Computed values

Cs2KRbPt2C4 (Cm)
functional: HSE12+SOC
elastic-constant Debye temperature TD: 194.1 K